First-principles data

compound & system & theory & remark & result \\
\hline
h-BN & B$_{N}$–Be$_{B}$ pair, at the measured lattice, charge +3, atom: B with 3 N at 1.50 to 1.54 Å and 1 Be at 2.00 Å, part of the defect & PBEsol ΔSCF on r2SCAN geometries & such values missed their lab check, which had only other elements; less sure, as charge may have moved towards the hole & binding-energy shift of the B 1s photoemission peak from its position in the defect-free material 4.51 eV \\
wurtzite ZnO(10$\bar{1}$0) bearing 11.9 F per nm² after fluorination & B atom (in BCl2; bonded to 2 Cl, and to O of the surface) of reacted BCl3 (split into BCl2 (on O) and Cl (on Zn)), coverage 0.75 per nm² & r2SCAN ΔSCF on r2SCAN+rVV10 geometries & not checked against measurements; the surface is metastable, as it has a lower form; other products may be lower & ΔBE(B 1s) vs. gas-phase BCl$_{3}$ (reference B bonded to 3 Cl) -0.46 eV; B 1s XPS shift due to initial-state effects, relative to B with 3 bonded Cl neighbors in BCl$_{3}$ vapor 0.60 eV; final-state term of ΔBE(B 1s) vs. gas-phase BCl$_{3}$ (reference B bonded to 3 Cl) -1.06 eV \\
a-HfO$_{2}$ with F coverage of 6.7 nm⁻² & B atom (bonded to 3 Cl, and to O of the surface) of intact adsorbed BCl3, coverage 0.84 per nm² & PBEsol ΔSCF on r2SCAN+rVV10 geometries & not checked against measurements; one small patch, and a learned potential made the glass; the surface is metastable, as it has a lower form & ΔBE(B 1s) vs. gas-phase BCl$_{3}$ (reference B bonded to 3 Cl) -1.43 eV \\